According to DD-RSH-CAM, monoclinic SrAg2GeS2Se2 in C2 has a computed lowest direct band-gap energy E_dir of 1.679 eV. According to B1WC, monoclinic Hg2Zn2Se3Te in Pm has a computed lowest direct band-gap energy E_dir of 0.708 eV.